Simulation summary

Task: estimate the r²SCAN result for NiHfP₂ in P4/nmm (remark: doubtful: the average over energy may be far from the value at the Fermi level itself, and can even change the other way).
Answer: mean density of states in a window of roughly ±0.4 eV centred on EF 0.477 states/eV per atom